Computed values

Formula, Space group, Functional, net magnetization [μB/atom]
MoBe4Cd3Sn8P16, I-4, r²SCAN, 0.12
Cu2SiSe3, Cc, r²SCAN, 0.00
intermetallic Zn2Ga, I4/mmm, r2SCAN+rVV10, 0.00
Cd3PCl3, P-3m1, r2SCAN+rVV10, 0.00
BiZn8Ta7O28 (bismuth zinc tantalum oxide), Cm, r2SCANh, 0.00
MoSeS, P-3m1, HSE06+D3, 0.00
PaV3O6 (protactinium vanadium oxide), R3, HSE, 0.20
Ba2InO3Cl, P4/nmm, r²SCAN, 0.00
Sc4N (scandium nitride), C2/c, r²SCAN, 0.00
AgGaTeS, Cc, HSEsol, 0.00
BaSnP (barium tin phosphide), P4/nmm, r²SCAN, 0.00
HgCdTeSe, R3m, HSE06+D3, 0.00
Y2Si (yttrium silicide), Pnma, r²SCAN, 0.61
PbMgF6 (lead magnesium fluoride), R-3, r2SCAN+rVV10, 0.00
intermetallic Ca6Pd5, I4/mmm, r²SCAN, 0.00
Rb2Cu2ThSe4 (rubidium copper thorium selenide), C2/m, r²SCAN, 0.00